Q: What does r2SCAN + a Boltzmann size-effect model give for Os (space group P6₃/mmc) ((0001) top surface, current along [11-20], single crystal with fully diffuse surfaces) (remark: not checked against measurements)?
A: The 295 K resistivity of a square nanowire, 5 nm × 5 nm cross-section is 17.2 μΩ-cm, the 295 K resistivity of a square nanowire, 10 nm × 10 nm cross-section is 13.0 μΩ-cm and the 295 K resistivity of a square nanowire, 20 nm × 20 nm cross-section is 10.7 μΩ-cm.

Task: estimate the r2SCAN + a Boltzmann size-effect model result for ZrAu₃ (space group Pmmn) ((101) top surface, current along [010], single crystal with fully diffuse surfaces, with the a axis shorter than b) (remark: not checked against measurements; its bulk resistivity comes from a calculation that missed its lab check).
Answer: 295 K resistivity of a square nanowire, 5 nm × 5 nm cross-section 36.8 μΩ-cm, 295 K resistivity of a square nanowire, 10 nm × 10 nm cross-section 28.3 μΩ-cm and 295 K resistivity of a square nanowire, 20 nm × 20 nm cross-section 24.0 μΩ-cm